Simulation summary

[rev-vdW-DF2] CuSb2Te2Tl3 (space group P-4m2): formation energy = 0.08 eV/atom
[PET-OMat-S (machine-learned potential)] HgLi2Se3SnTe (space group Cm): formation energy = -0.64 eV/atom
[MS-B86bl] Au2BaCaZn2 (space group P-3m1): formation energy = -0.58 eV/atom
[optB86b-vdW] CaCdBi (space group I4/mmm): formation energy = -0.53 eV/atom
[r2SCAN meta-GGA] Nb2Zn (space group I4/mmm): formation energy = 0.02 eV/atom
[DFT (PBEsol)] Au3HfS4 (space group P-43m): formation energy = -0.42 eV/atom
[mBEEF] Mg5Zn (space group P-6m2): formation energy = 0.00 eV/atom
[DFT-LDA] Ba2Br2MgS2 (space group I4/mmm) (remark: doubtful: it includes the strain energy of another functional's geometry): formation energy = -2.16 eV/atom